First-principles data

* magnesium at the [1-10] tilt Σ11 (113) symmetric coincidence-site-lattice grain boundary in FCC Rh, 0.84 nm² per solute atom: r²SCAN (remark: not checked against measurements) ΔE_seg,FS from substitutional bulk Rh, minimum-energy site on either fracture surface, negative if bound -0.89 eV
* WHCl4 adsorbed on the W(110) surface: rev-vdW-DF2 (remark: some starts fell apart, so it may be short-lived) q_ads (Bader) -1.30 e, work-function difference between the surface with and without the adsorbate, one adsorbate per 1.14 nm² 0.62 eV, top harmonic vibrational frequency of the adsorbed species 1484 cm^-1